Computed values

According to detailed balance with unit sticking on optB88-vdW//rev-vdW-DF2, CH2CHCCH/Mo(321) (remark: the same calculation in rev-vdW-DF2 missed its lab check on binding energies) has a log10(k_des/s⁻¹) at 200 °C of -31.3, a log10(k_des/s⁻¹) at 300 °C of -22.5 and a log10(k_des/s⁻¹) at 400 °C of -16.3.